DFT results

| formula | symmetry | functional | remark | magnetization M [μB/atom] |
|---|---|---|---|---|
| Ge2SeS2 | P2_1/c, no. 14 | r2SCAN | - | 0.0 |
| Pb2IrO6 | P4_2/mnm, no. 136 | r2SCAN | the magnetic order is undecided | 0.1 |
| BeSnF4 | Cm, no. 8 | r2SCAN+rVV10 | - | 0.0 |
| Ca7La16BeSn8O48 | P1 | r2SCAN | - | 0.0 |